{"formula": "double perovskite Ca3WO6(10-1)/tetragonal MnF2(100)", "xc": "r2SCAN+rVV10", "work of separation [J m⁻²]": 1.77, "shortest interatomic distance across the interface [angstrom]": 2.00, "interface dipole barrier [eV]": -0.794}